Computed values

crystal; case; theory; remark; result
phosphorus substituting for a threefold-coordinated silicon atom bonded to three nitrogen atoms close to the interface of SiO2 on Si3N4; 2.0 Å into the a-Si3N4 from interface 1; HISS; "one site in one model; the glass itself may hold the carrier; the same calculation in HSE06 missed its lab check"; Fermi level above the amorphous Si3N4 VBM at which charge states +1 and 0 have equal formation energy 0.64 eV
NH3(ads) on CoAl(110), mixed Al–Co termination; 0.91 nm² surface supercell; optB88-vdW//rev-vdW-DF2; not checked against measurements; "average binding energy per adsorbate at 1.1 per nm², with negative meaning bound -0.92 eV; average binding energy per adsorbate at 2.2 per nm², with negative meaning bound -0.84 eV; average binding energy per adsorbate at 3.3 per nm², with negative meaning bound -0.76 eV; average binding energy per adsorbate at 4.4 per nm², with negative meaning bound -0.70 eV; average binding energy per adsorbate at 5.5 per nm², with negative meaning bound -0.61 eV; average binding energy per adsorbate at 6.6 per nm², with negative meaning bound -0.52 eV"
interstitial Ru in amorphous W4N; largest interstitial voids as initial sites, relaxed, arithmetic mean over sites; r2SCAN; "this method missed its lab check; a learned potential made the glass; other atoms move most in some hops; single hops understate the barrier to diffusion"; "energy barrier of the most facile single hop 1.39 eV; solution energy at the easiest hop's saddle against bulk Ru 2.42 eV"
R3m InGaZnO4 with 11.1% of the Ga atoms replaced by Ti (1.4×10²¹ cm⁻³); layered Ga/Zn ordering, periodically repeated neutral impurities, r2SCAN lattice of the pure host crystal, spin-orbit coupling not included; LAK on r2SCAN geometries; "not checked against measurements; the mass is rough, as the band is strongly mixed"; Fermi-surface band velocity as a fraction of the undoped band's, corrected for folding by the dopant superlattice 0.78
surface reaction Al(N(CH3)2)3(ads) + TiI4(ads) → Al(N(CH3)2)3I(ads) + TiI3(ads) on Al-terminated Al3Ti(110); -; harmonic transition-state theory on rev-vdW-DF2; "this method missed its lab check on barriers; close to its periodic image, so may depend on the cell's size; only an estimate, as no saddle converged"; "200 °C forward rate constant per site at unit coverages, log10(k/s⁻¹) 1.2; 300 °C forward rate constant per site at unit coverages, log10(k/s⁻¹) 3.2; 400 °C forward rate constant per site at unit coverages, log10(k/s⁻¹) 4.7; log10 k_b (s⁻¹ per site, unit coverages) at 300 °C 7.3"
layer of Cl adatoms on the (110) surface of NiAl with mixed Al-Ni termination; 0.94 nm² surface supercell; optB88-vdW//rev-vdW-DF2; "not checked against measurements; lies above a mixture of thinner and denser layers in rev-vdW-DF2"; "E_form per adsorbate (mean, 3.2 nm⁻², Cl2(g) reference) -1.96 eV; E_form per adsorbate (mean, 4.3 nm⁻², Cl2(g) reference) -1.98 eV; E_form per adsorbate (mean, 5.3 nm⁻², Cl2(g) reference) -2.01 eV; E_form per adsorbate (mean, 7.5 nm⁻², Cl2(g) reference) -2.02 eV"
cubic diamond (carbon); Fe_i, q = -2; PBEsol; from a small supercell, whose images affect the defect strongly; "distance between Fe and its 7th closest C neighbour 1.84 Å; bond-stretching force constant k between Fe and its 7th closest C atom 18.9 eV/Å²; distance from Fe to each of its 8th through 9th closest C neighbors 2.03 Å; Fe–C stretching force constant for the 8th to 9th nearest C atoms 5.7 eV/Å²"
wurtzite aluminium nitride; nearest-neighbor H_i–Vac_N pair, charge +2, C3v symmetry, local vibrational mode: the only one, 2-fold degenerate; PBEsol at r2SCAN's lattice; the H fills the vacancy; harmonic frequency 925 cm^-1